Simulation summary

formula & symmetry & system & functional & remark & result \\
\hline
hafnium zirconium titanium nitride (HfZrTiN3) & C2 & - & SevenNet-0 (machine-learned potential) & - & volume 11.3 Å³/atom \\
GeSi11 & P-4m2 & B(Si) center (site 4 of 6), 4.55% B doping & PBE & - & lattice constant a 3.833 Å; lattice constant c 16.24 Å; mean distance from the doped site to its 4 nearest neighbours 2.082 Å; change in volume per atom -3.768 % \\
hafnium oxide (HfO2) & - & (100) slab, thickness t ≈ 12 Å & LDA & - & electron affinity 4.00 eV \\
yttrium ruthenium boride (YRu3B2) & P6/mmm & Ru(Y) (q = 0) center, 36-atom supercell, referenced to the pure elements & MACE-MPA-0 (machine-learned potential) & - & defect formation energy 3.46 eV \\
HfZr2S6 & P-3m1 & neutral H interstitial, 36-atom cell & r2SCAN+rVV10 & - & computed widest gap near the Fermi level 0.251 eV; computed gap between filled and empty levels 0.000 eV \\
ordered Sn0.5Ge0.5Se & Pmc2_1 & nanosheet, 4L & HSE06@PBE & doubtful: the step to a band edge, which was taken from another method's bands, may not hold here & ionization energy 4.98 eV \\
TaWMoN3 & R3 & Nb substituting for W, under +0.75% of biaxial strain in the (0001) plane, 1 in 4 & PBE & - & density of states within about 0.4 eV of the Fermi level 0.473 states/eV per atom \\
Ti3SnSe8 & - & neutral Sn-on-Se antisite (next to 1 Sn and 2 Ti) in a sheet, 36-atom cell, from the pure elements & PBEsol & - & defect formation energy 0.90 eV \\
Zn3SSeTe & P3m1 & Te(S) (q = 0) center, 24-atom supercell, referenced to the pure elements & PBEsol & - & defect formation energy 0.81 eV \\
La2SO6 & C2/c & (0 0 1) facet, 8.1 Å thick film & LDA & doubtful: it includes the strain energy of another functional's geometry & surface energy 0.94 J/m2 \\
Bi2SSeTe & R3m & - & PBE+D3(BJ) & without LO-TO splitting & top optical phonon 205 cm-1 \\
ordered InAs0.5Sb0.5 & P3m1 & (11-20) facet, 8.9 Å thick film & PBE+D3(BJ) & - & ionization energy 4.90 eV \\
ordered Sn0.5Ge0.25Si0.25 & R3m & (11-20) facet, H-terminated 6.4 Å slab & r2SCAN+D3(BJ) & - & ionization energy 4.80 eV \\
ordered In0.5Ga0.5N & R-3m & - & PET-MAD-S 1.6 (machine-learned potential) & - & volume 11.0 Å³/atom \\
Ga2AlBAs4 & Pm & - & GFN1-xTB (tight binding) & - & bulk modulus 73 GPa \\
WC-type MoN & - & (11-20) facet, 4.3 Å thick film & PBEsol & - & density of states within about 0.2 eV of the Fermi level 0.761 states/eV per atom \\
lithium lanthanum vanadium oxide (LiLaVO4) & P4/nmm & (1 0 0) facet, 5.7 Å thick film & r2SCAN & - & density of states within about 0.2 eV of the Fermi level 0.244 states/eV per atom; largest spin moment on one atom 0.770 μB \\
nickel telluride (NiTe) & - & (10-10) slab, thickness ~14 Å, Se replacing the outermost Te atoms & PBEsol & - & mean distance to the nearest neighbour 2.553 Å; height between the outermost atoms 11.94 Å; distance from a replaced site to the nearest atom of the rest of the film 2.537 Å \\
FeCu4Al5 & P4/mmm & Ru substituting for Fe, 1 in 4 & PET-OMat-S (machine-learned potential) & - & substitution energy -0.65 eV \\
lithium platinum fluoride (LiPtF6) & R-3 & Li(i) (q = 0) center, 32-atom supercell, referenced to the pure elements & PET-MAD-S 1.6 (machine-learned potential) & - & defect formation energy -5.93 eV \\
titanium silicide (TiSi) & Cmmm & (0 1 0) facet, 6.2 Å thick film & r2SCAN+rVV10 & - & density of states within about 0.2 eV of the Fermi level 0.669 states/eV per atom \\
Sb2SSeI2 & Pmc2_1 & nanosheet, 1-layer-thick film & LDA & - & computed band gap 1.61 eV \\
tin zinc oxide (Sn2ZnO3) & P2_1/m & - & PBE+D3(BJ) & without LO-TO splitting & top optical phonon 539 cm-1 \\
layered LiMoO2 & R-3m & (11-20) surface, 8.3 Å film & PBE & - & density of states within about 0.2 eV of the Fermi level 0.333 states/eV per atom \\